First-principles data

[PBEsol] Mg6ZnSn (space group Amm2, orthorhombic) (remark: doubtful: it relaxed to a cell whose proportions differ from the given one's by over 8%): electronic DOS in a window of about ±0.2 eV centered on the Fermi energy = 0.447 states/eV per atom